Simulation summary

Compound & Case & Method & Remark & Infrared band strength per cell, summed over the two in-plane axes [km/mol] \\
\hline
α-cristobalite SiO$_2$(101) with a single-silanol density of 4.9 nm⁻² & band of the bend of OH bonded to Si (the higher in wavenumber of 2 such; one mode per cell) at the reacting site after the step O-H* + HfCp2Cl2 → O-Hf(C5H5)2Cl* + HCl, lateral cell size 1.6 nm² & DFT (PBEsol) & not checked against measurements; the product may have lower forms; rough, from few k-points & 34 \\